When rutile (TiO2) is calculated with PBEsol+U+SOC, the calculated Eg (direct) is 2.363 eV. When it is measured, the smallest direct gap is 3.2 eV (rutile). We ran DFT-PBEsol on Al2NP in Pmn21 (biaxially strained by +3% in the (001) plane) (remark: doubtful: the gap is so narrow that the bands may be crossed or inverted) and found that its calculated Eg (direct) is 0.088 eV. When ordered ZnSe0.8Te0.2 in I-4m2 (under biaxial strain of +2% in the (100) plane, other dimensions fixed) is calculated with optB88-vdW, the calculated Eg (direct) is 0.637 eV. We ran DFT-r2SCAN on Li4RaSb2 in R-3m (+1% biaxial strain in the (0001) plane, other dimensions held) and found that its calculated Eg (direct) is 1.473 eV.